With DFT (r2SCAN), we obtain for Sc$_6$C$_3$Se$_2$ (C2/m) (remark: metallic, and in good metals electrons carry most of the heat) a K/μ of 1.46, a longitudinal sound velocity of 6.93 km s⁻¹, a transverse speed of sound of 4.15 km s⁻¹, a Debye-averaged speed of sound of 4.59 km s⁻¹, a Θ$_D$ of 529 K and a minimal lattice thermal conductivity (k$_{min}$) of 1.3 W/mK. With DFT (r2SCAN), we obtain for the Ta-V-Pt compound Ta$_2$VPt (Ama2) (remark: metallic, and in good metals electrons carry most of the heat) a K/μ of 2.03, a longitudinal sound velocity of 4.92 km s⁻¹, a transverse speed of sound of 2.68 km s⁻¹, a Debye-averaged speed of sound of 2.99 km s⁻¹, a Θ$_D$ of 352 K and a minimal lattice thermal conductivity (k$_{min}$) of 0.89 W/mK. Calculations on barium platinum tin silicide (Ba$_2$Pt$_6$SnSi) (C2/m) with DFT (r2SCAN) (remark: metallic, and in good metals electrons carry most of the heat) yield a K/μ of 2.93, a longitudinal sound velocity of 3.62 km s⁻¹, a transverse speed of sound of 1.76 km s⁻¹, a Debye-averaged speed of sound of 1.97 km s⁻¹, a Θ$_D$ of 208 K and a minimal lattice thermal conductivity (k$_{min}$) of 0.50 W/mK. With r2SCAN+rVV10, we obtain for Y$_5$SbSe$_4$ (Immm) (remark: metallic, and in good metals electrons carry most of the heat) a K/μ of 2.07, a longitudinal sound velocity of 4.76 km s⁻¹, a transverse speed of sound of 2.58 km s⁻¹, a Debye-averaged speed of sound of 2.88 km s⁻¹, a Θ$_D$ of 294 K and a minimal lattice thermal conductivity (k$_{min}$) of 0.65 W/mK. Calculations on CoW(PO4)2 (P21/m) with r2SCAN+U yield a K/μ of 1.58, a longitudinal sound velocity of 4.63 km s⁻¹, a transverse speed of sound of 2.71 km s⁻¹, a Debye-averaged speed of sound of 3.00 km s⁻¹, a Θ$_D$ of 392 K and a minimal lattice thermal conductivity (k$_{min}$) of 1.1 W/mK. With DFT (r2SCAN), we obtain for AsPO5 (P212121) a K/μ of 1.57, a longitudinal sound velocity of 7.52 km s⁻¹, a transverse speed of sound of 4.42 km s⁻¹, a Debye-averaged speed of sound of 4.89 km s⁻¹, a Θ$_D$ of 650 K and a minimal lattice thermal conductivity (k$_{min}$) of 1.8 W/mK. Calculations on Lu(OH)$_2$Br (P2$_1$/m) with r2SCAN+rVV10 yield a K/μ of 1.70, a longitudinal sound velocity of 3.95 km s⁻¹, a transverse speed of sound of 2.27 km s⁻¹, a Debye-averaged speed of sound of 2.52 km s⁻¹, a Θ$_D$ of 327 K and a minimal lattice thermal conductivity (k$_{min}$) of 0.90 W/mK. With DFT (r2SCAN), we obtain for the Mg-Rh-Pd-Sn compound Mg$_3$Rh$_2$PdSn$_3$ (P-62m) (remark: metallic, and in good metals electrons carry most of the heat) a K/μ of 2.38, a longitudinal sound velocity of 4.62 km s⁻¹, a transverse speed of sound of 2.40 km s⁻¹, a Debye-averaged speed of sound of 2.68 km s⁻¹, a Θ$_D$ of 306 K and a minimal lattice thermal conductivity (k$_{min}$) of 0.77 W/mK. Calculations on Cu$_2$AlGeTe$_4$ (I-42m) with r2SCAN+rVV10 (remark: metallic, and in good metals electrons carry most of the heat) yield a K/μ of 3.39, a longitudinal sound velocity of 3.68 km s⁻¹, a transverse speed of sound of 1.69 km s⁻¹, a Debye-averaged speed of sound of 1.91 km s⁻¹, a Θ$_D$ of 187 K and a minimal lattice thermal conductivity (k$_{min}$) of 0.43 W/mK. Calculations on the Ti-Pd-Al compound Ti$_2$PdAl$_3$ (P6$_3$/mmc) with DFT (r2SCAN) (remark: metallic, and in good metals electrons carry most of the heat) yield a K/μ of 1.50, a longitudinal sound velocity of 7.09 km s⁻¹, a transverse speed of sound of 4.21 km s⁻¹, a Debye-averaged speed of sound of 4.67 km s⁻¹, a Θ$_D$ of 554 K and a minimal lattice thermal conductivity (k$_{min}$) of 1.4 W/mK. Calculations on calcium molybdenum oxide (CaMo$_2$O$_4$) (Pnma) with r2SCAN+U yield a K/μ of 2.31, a longitudinal sound velocity of 6.69 km s⁻¹, a transverse speed of sound of 3.51 km s⁻¹, a Debye-averaged speed of sound of 3.92 km s⁻¹, a Θ$_D$ of 511 K and a minimal lattice thermal conductivity (k$_{min}$) of 1.5 W/mK. Calculations on SiH (P-3m1) with r2SCAN+rVV10 yield a K/μ of 1.26, a longitudinal sound velocity of 5.89 km s⁻¹, a transverse speed of sound of 3.66 km s⁻¹, a Debye-averaged speed of sound of 4.03 km s⁻¹, a Θ$_D$ of 474 K and a minimal lattice thermal conductivity (k$_{min}$) of 1.1 W/mK. Calculations on palladium disulfide (C2/m) with r2SCAN+rVV10 yield a K/μ of 2.57, a longitudinal sound velocity of 3.81 km s⁻¹, a transverse speed of sound of 1.93 km s⁻¹, a Debye-averaged speed of sound of 2.16 km s⁻¹, a Θ$_D$ of 242 K and a minimal lattice thermal conductivity (k$_{min}$) of 0.60 W/mK. With DFT (r2SCAN), we obtain for Ti2IrB2 (P4/mbm) (remark: metallic, and in good metals electrons carry most of the heat) a K/μ of 1.33, a longitudinal sound velocity of 7.49 km s⁻¹, a transverse speed of sound of 4.58 km s⁻¹, a Debye-averaged speed of sound of 5.06 km s⁻¹, a Θ$_D$ of 676 K and a minimal lattice thermal conductivity (k$_{min}$) of 1.9 W/mK. With DFT (r2SCAN), we obtain for yttrium silver bismuth oxide (Y$_2$AgBiO$_6$) (R3) a K/μ of 2.54, a longitudinal sound velocity of 4.79 km s⁻¹, a transverse speed of sound of 2.44 km s⁻¹, a Debye-averaged speed of sound of 2.73 km s⁻¹, a Θ$_D$ of 331 K and a minimal lattice thermal conductivity (k$_{min}$) of 0.89 W/mK. With DFT (r2SCAN), we obtain for the Co-Ni compound CoNi (R-3m) (remark: metallic, and in good metals electrons carry most of the heat) a K/μ of 2.25, a longitudinal sound velocity of 6.23 km s⁻¹, a transverse speed of sound of 3.29 km s⁻¹, a Debye-averaged speed of sound of 3.68 km s⁻¹, a Θ$_D$ of 498 K and a minimal lattice thermal conductivity (k$_{min}$) of 1.5 W/mK. Calculations on mercury zinc telluride (HgZn$_2$Te$_3$) (Cc) with r2SCAN+rVV10 yield a K/μ of 2.39, a longitudinal sound velocity of 3.41 km s⁻¹, a transverse speed of sound of 1.77 km s⁻¹, a Debye-averaged speed of sound of 1.98 km s⁻¹, a Θ$_D$ of 190 K and a minimal lattice thermal conductivity (k$_{min}$) of 0.40 W/mK. With DFT (r2SCAN), we obtain for UIrSi (Pnma) (remark: metallic, and in good metals electrons carry most of the heat) a K/μ of 2.70, a longitudinal sound velocity of 4.17 km s⁻¹, a transverse speed of sound of 2.08 km s⁻¹, a Debye-averaged speed of sound of 2.33 km s⁻¹, a Θ$_D$ of 263 K and a minimal lattice thermal conductivity (k$_{min}$) of 0.67 W/mK. With DFT (r2SCAN), we obtain for Pb4Ga4GeS12 (P-421c) a K/μ of 1.74, a longitudinal sound velocity of 3.15 km s⁻¹, a transverse speed of sound of 1.80 km s⁻¹, a Debye-averaged speed of sound of 2.00 km s⁻¹, a Θ$_D$ of 206 K and a minimal lattice thermal conductivity (k$_{min}$) of 0.45 W/mK. With DFT (r2SCAN), we obtain for the Ca-Au-Al compound CaAuAl$_3$ (I4mm) (remark: metallic, and in good metals electrons carry most of the heat) a K/μ of 2.07, a longitudinal sound velocity of 4.99 km s⁻¹, a transverse speed of sound of 2.71 km s⁻¹, a Debye-averaged speed of sound of 3.02 km s⁻¹, a Θ$_D$ of 330 K and a minimal lattice thermal conductivity (k$_{min}$) of 0.78 W/mK. Calculations on Hf$_4$C$_3$P (R-3m) with DFT (r2SCAN) (remark: metallic, and in good metals electrons carry most of the heat) yield a K/μ of 1.32, a longitudinal sound velocity of 6.04 km s⁻¹, a transverse speed of sound of 3.71 km s⁻¹, a Debye-averaged speed of sound of 4.09 km s⁻¹, a Θ$_D$ of 509 K and a minimal lattice thermal conductivity (k$_{min}$) of 1.3 W/mK. Calculations on cubic magnesium germanide with DFT (r2SCAN) yield a K/μ of 1.12, a longitudinal sound velocity of 6.25 km s⁻¹, a transverse speed of sound of 3.99 km s⁻¹, a Debye-averaged speed of sound of 4.38 km s⁻¹, a Θ$_D$ of 469 K and a minimal lattice thermal conductivity (k$_{min}$) of 1.0 W/mK. When Mg2Ge (Fm-3m) is measured, the Debye temperature is 488 K. Calculations on nickel platinum fluoride (NiPt$_2$F$_8$) (C2/m) with r2SCAN+U yield a K/μ of 2.69, a longitudinal sound velocity of 3.62 km s⁻¹, a transverse speed of sound of 1.80 km s⁻¹, a Debye-averaged speed of sound of 2.02 km s⁻¹, a Θ$_D$ of 258 K and a minimal lattice thermal conductivity (k$_{min}$) of 0.74 W/mK. With r2SCAN+rVV10, we obtain for Y$_4$PtTeSe$_2$ (P2/m) (remark: metallic, and in good metals electrons carry most of the heat) a K/μ of 1.90, a longitudinal sound velocity of 4.18 km s⁻¹, a transverse speed of sound of 2.32 km s⁻¹, a Debye-averaged speed of sound of 2.58 km s⁻¹, a Θ$_D$ of 262 K and a minimal lattice thermal conductivity (k$_{min}$) of 0.57 W/mK.